DFT results

TbCu3Te3 [Pnnm], (100) face | DFT (r2SCAN) | γ_surf: 0.43 J/m²
Ba16Sn7CS32 [P1] | r²SCAN+rVV10 | E_f: -1.64 eV/atom
Sc6SbSe4 [Cmcm] | r²SCAN+rVV10 | crystal elongation from the Wulff construction: 1.2 | flatness of the Wulff polyhedron: 1.014 | fraction of the Wulff shape covered by the predominant {hkl} family: 49 % | area-weighted mean surface energy from the Wulff construction: 0.89 J/m² | formation energy of a 5 nm nanoparticle: -1.404 eV/atom | sphericity of the Wulff shape: 0.88
AsSe2 [C2] | r²SCAN+D4 | computed Eg (direct): 1.61 eV
Ti3Ta2C4 [P-3m1] | DFT (r2SCAN) | shear modulus: 187 GPa | Young's modulus of elasticity: 452 GPa
ThGeTe4 [Cmc21] | r²SCAN+rVV10 | computed isolated monolayer bandgap: 1.34 eV
Si24Se47S [P1] | hybrid DFT (HSE06) | computed band gap: 2.44 eV
CoN [F-43m], no spin | DFT (r2SCAN) | atomic volume: 9.4 Å³/atom